A surface Co atom (bonded to 7 Si, and to I of the adsorbate; 0.5 Å below the adsorbate-free surface's top heavy atom; one of 2 alike) beside intact adsorbed TiI4 on CoSi$_2$(111) without adsorbates, its outer trilayer consisting of one Co plane between two Si planes (adsorbed at an areal density of 0.91/nm²) was studied in PBEsol ΔSCF on r²SCAN+rVV10 geometries (remark: its lab check passed, but had no case like this; partly dissociated, with a bond stretched by over 18%; at best metastable, as a reacted form is lower), where its core-level Co 2p3/2 binding-energy shift (relative to the substrate's own line) equals -0.21 eV.
Within RPBE ΔSCF on r²SCAN+rVV10 geometries, an O atom (in C11H10Co2O5; bonded to C; O-C 1.14 Å) of the adsorbed product of the step CCTBA → CO* + C11H10Co2O5* (CCTBA dissociates at its Co-C bond) on bare Cu(111) (coverage 1.14 per nm²) (remark: its lab check passed, but had no case like this; the product may have lower forms; a charge-transfer final state, so the main line may lie higher) is found to have a core-level O 1s binding energy (from the Fermi level, calibrated to one measured line) of 533.04 eV.
zinc blende GaN with Li on 12.5% of the cation sites and Ti on 25% of the cation sites (stress-free, one quasi-random Ga30Ti12Li6N48 cell) was studied in LDA (remark: not checked against measurements), where its energy relative to the wurtzite phase equals 83.0 meV per formula unit.
H interstitial close to the Ge(110)/GeO$_2$ interface (7.7 Å deep in the Ge from interface 1, bonds to 2 Ge at charge +1 vs. 1 Ge at charge -1) was studied in HSE06 (remark: one site in one model; a metastable level; its depth differs with its charge; this method missed its lab check; includes rebonding), where its vertical level above valence band of Ge (charge -1 to 0) equals -0.26 eV, its relaxation energy after the vertical transition (charge -1 to 0) equals 0.29 eV and its mass-weighted displacement ΔQ between the charge states (0/-1) equals 10.1 amu^½ Å.
the reaction Ti(N(CH3)2)4(g) + 1/2 Si2H6(g) → TiSi(s) + 4 CH3NCH2(g) + 7/2 H2(g) was studied in ωB97M(2) with measured sublimation enthalpies and rev-vdW-DF2's formation energy of the solid (remark: the same calculation in ωB97M-V missed its lab check), where its reaction enthalpy at 298 K equals 3.94 eV.
Within rev-vdW-DF2, the band of the symmetric Rh-O stretch of O bonded to C and three Rh (mixed with the skeletal bend at Rh bonded to O and 9 Rh; one mode per cell) at the reacting site before the step OMe* + H* → MeOH (earlier: MeOH dissociates at a bond to H) on bare Rh(111) surface (computational cell 1.0 nm² in area) (remark: not checked against measurements) is found to have an infrared intensity (per cell, field normal to the surface) of 0.8 km/mol.
Within HSE06 on r²SCAN+rVV10 geometries, Cr-doped wurtzite GaN with Cr on 8.33% of cation sites (stress-free, Ga$_{44}$Cr$_4$N$_{48}$ SQS supercell, one configuration) (remark: this method missed its lab check) is found to have a computed band gap (counting any defect levels) of 1.95 eV.
the reaction Ru(CH3)Cp(CO)2* → Ru(cyclo[CCHCHCHCH])(CH3)(CO)2* + H* on Ru(0001) precovered with 6.3 CH3 per nm² (slab area 1.59 × 10⁻¹⁴ cm² per cell) was studied in harmonic transition-state theory on RPBE//rev-vdW-DF2 (remark: the layer rearranges into a higher form than its reference, and a lower one may exist; the search may have missed a lower arrangement of the layer; any barrier to entering the layer is left out; may be too fast, as any rise to the separated fragments isn't counted), where its log10 of the reaction probability per collision from the gas (300 °C, if the layer doesn't block it) equals -28.1.
La on Zr's site next to La on Zr's site in monoclinic ZrO2 (P21/c) (charge -1, spin 1/2, about C1 symmetry, nucleus: O with 3 Zr at 2.06 to 2.15 Å, 2.56 Å from the atom with the most spin) was studied in PBEsol on HSE06 geometries (remark: this charge is never the stable one), where its isotropic ¹⁷O hyperfine coupling a equals -9.75 MHz, its axial ¹⁷O hyperfine coupling b (A∥ = a + 2b) equals -15.1 MHz and its net spin on the atom (in its Voronoi cell) equals 0.097 electrons.
Within r²SCAN ΔSCF, a Pt atom (bonded to 9 Pt at 2.69 to 2.84 Å; 2.7 Å from the defect's centre; in the electrode's outer plane) at F on O's site (2.4 Å into the monoclinic HfO2(010) from the electrode's outer plane) in a stack of monoclinic HfO2(010) between Pt(111) electrodes (remark: atoms' shifts narrowly missed their lab check; one small model of the interface) is found to have a core-level Pt 4f binding-energy shift (relative to the same atom without the defect) of -0.47 eV.
the 180° domain wall on (010) in polar orthorhombic (Pca21) HfO$_2$ (tetragonal mode keeps its sign, polar-layer registry shifted by half a unit cell, lattice strain of +1.5% in a and 0% in b, normal to the polar direction) was studied in r²SCAN+rVV10 (remark: not checked against measurements), where its wall energy equals 386.1 mJ/m², its barrier for the whole wall to move one step (with oxygen staying in its cation tetrahedron) equals 26.0 mJ/m², its change in polarization across the wall (with oxygen staying in its cation tetrahedron) equals 102.2 μC/cm² and its expansion across the wall equals 10 pm.
SiO$_2$/GaN(1$\bar{1}$00) interface with a nearby nitrogen vacancy (distance from interface 2 into GaN = 1.8 Å, 4 bonds to Ga) was studied in r2SCAN (remark: one site in one model; the defect moves or rebonds away from this site; a charge may be bound only by the small cell; the same calculation in HSE06 missed its lab check), where its transition level above valence band of GaN (+3/+1) equals 0.53 eV.
A C atom (bonded to 3 H and C) of intact adsorbed RuCpEt(CO)2 on clean TiN(100) (adsorbed at an areal density of 0.86/nm²) was studied in PBEsol ΔSCF on r²SCAN+rVV10 geometries (remark: not checked against measurements; the hole is probably overscreened in this small cell), where its core-level C 1s binding-energy shift (relative to C bonded to 3 H and C in gaseous RuCpEt(CO)2, after adding the adsorbate-free surface's work function) equals -1.85 eV.
The 105 O atoms in amorphous multicomponent oxide with In, Ga and Zn cations in a mole ratio of 10:1:1 (defect-free quenched configuration #7) was studied in r²SCAN with semicore states (remark: such values missed their lab check; a learned potential made the glass), where its mean size of the quadrupole coupling C_Q of ¹⁷O (over all) equals 3.11 MHz, its mean size of the quadrupole coupling C_Q of ¹⁷O (over the 42 bonded to 3 metals) equals 4.35 MHz and its mean size of the quadrupole coupling C_Q of ¹⁷O (over the 62 bonded to 4 metals) equals 2.31 MHz.
Within G0W0@ωB97X-D3(BJ)//ωB97X-D3(BJ), gaseous Si(nPr)F2 (name: difluoro(propyl)silicon) (remark: not checked against measurements) is found to have a binding energy of occupied level 1 (counted from the highest, with levels of like energy grouped) of 8.9 eV, a binding energy of occupied level 2 (counted from the highest, with levels of like energy grouped) of 11.9 eV, a binding energy of occupied level 3 (counted from the highest, with levels of like energy grouped) of 12.4 eV, a binding energy of occupied level 4 (counted from the highest, with levels of like energy grouped) of 12.8 eV, a binding energy of occupied level 5 (counted from the highest, with levels of like energy grouped) of 13.6 eV and a binding energy of occupied level 6 (counted from the highest, with levels of like energy grouped) of 14.6 eV.
The reaction PCl3(g) → PCl2* + Cl* (dissociative adsorption; PCl2 goes to the Si adatom and Cl to the Si rest atom) at an adatom and the nearest rest atom (bare Si and bare Si) on clean Si(111)-(2×2) with adatoms (slab model with a 1.54 nm² lateral cell) was studied in r²SCAN+rVV10 (remark: not checked against measurements), where its adsorption energy before reaction (negative if bound) equals -0.56 eV and its reaction energy (from the separated reactants to the product) equals -2.74 eV.
A surface O atom (bonded to 2 Cu, and to Si of the adsorbate; 0.8 Å above the adsorbate-free surface's top heavy atom) beside reacted trisilylamine (split into H8NSi3 (on Cu and O) and H (on Cu)) on clean Cu$_2$O(111) (adsorbed at an areal density of 0.81/nm²) was studied in PBEsol ΔSCF on r²SCAN+rVV10 geometries (remark: its lab check passed, but had no case like this; another termination may be more stable; the surface is metastable, as it has a lower form; other products may be lower), where its core-level O 1s binding energy (from the vacuum level of the adsorbate-free surface, calibrated to one measured line) equals 536.86 eV and its core-level O 1s binding-energy shift (relative to the substrate's own line) equals 0.85 eV.
Within r2SCAN, an O atom (neighbours Ga at 1.85 Å (which has 3 O), Ga at 1.93 Å (5 O), Zn at 2.10 Å (4 O), Zn at 2.20 Å (4 O); 2.34 Å from the defect) at an O vacancy with one H 2.4 Å away (charge 0; as H on metal; the missing O was bonded to 1 Ga and 3 Zn; the metals nearest to the vacant site are Ga at 1.7 Å, Zn at 2.1 Å, Zn at 2.1 Å, Zn at 2.5 Å and Ga at 3.2 Å) in amorphous Ga-Zn oxide (Ga:Zn = 1:5) (remark: not checked against measurements; a learned potential made the glass; this form is never the stable one in HSE06) is found to have an isotropic ¹⁷O hyperfine coupling of -57.9 MHz, a principal ¹⁷O hyperfine value (smallest in size) of -44.5 MHz, a principal ¹⁷O hyperfine value (middle in size) of -44.8 MHz and a principal ¹⁷O hyperfine value (largest in size) of -84.4 MHz.
Within r²SCAN with semicore states, an O atom (bonded to 4 In at 2.13 to 2.24 Å) in a-In$_2$O$_3$ (defect-free quenched configuration #6) (remark: such values missed their lab check; a learned potential made the glass) is found to have a quadrupole coupling C_Q of ¹⁷O of -3.04 MHz.
SiCl$_3$F adsorbate on the Si-terminated (021) surface of ZrSi$_2$ (axis setting c < a < b) was studied in detailed balance with unit sticking on r²SCAN+rVV10//rev-vdW-DF2 (remark: the same calculation in rev-vdW-DF2 missed its lab check on binding energies), where its log10 of the desorption rate constant in s⁻¹ (200 °C) equals 12.8, its log10 of the desorption rate constant in s⁻¹ (300 °C) equals 13.3 and its log10 of the desorption rate constant in s⁻¹ (400 °C) equals 13.6.
Within LAK on r²SCAN geometries, an O atom (bonded to 2 In and 1 Zn; 3.10 Å from the defect) at an O vacancy holding one H (charge +1; as H on metal; the missing O was bonded to 2 In and 2 Zn; nearest metals Zn at 1.9 Å, In at 2.2 Å, In at 2.4 Å, Zn at 2.7 Å and Zn at 3.6 Å) in amorphous In-Zn oxide (In:Zn = 1:5) (remark: such values missed their lab check; a learned potential made the glass) is found to have a quadrupole coupling C_Q of ¹⁷O of 4.39 MHz.
Within ωB97M-V on a saddle from the learned potential OrbMol-v2, gas-phase ligand exchange between PtH(CH$_3$)(CO)$_2$ and SiH$_4$ to form PtH$_2$(CO)$_2$ and SiH$_3$CH$_3$ (remark: not checked against measurements; DFT didn't confirm this saddle) is found to have a transition-state electronic energy relative to the separated reactants (singlet path, step 2 of 2) of 111.4 kJ/mol.
Within ωB97X-D3(BJ), the entrance-channel complex of the protolysis RuCl4(g) + (CH3)3CNH2(g) → Ru((CH3)3CNH)Cl3(g) + HCl(g) (singlet spin state) (remark: a ground state's spin is unsure; spin-contaminated) is found to have an entropy at 298 K and 1 bar relative to the separated reactants of -170.9 J/(mol K).
*SiH$_3$F → *SiH$_3$ + *F on the Si/Ti-terminated Ti$_5$Si$_3$(0001) facet was studied in optB88-vdW//rev-vdW-DF2 (remark: not checked against measurements; the program warned about an electronic state), where its reaction energy (each species adsorbed separately) equals -1.08 eV.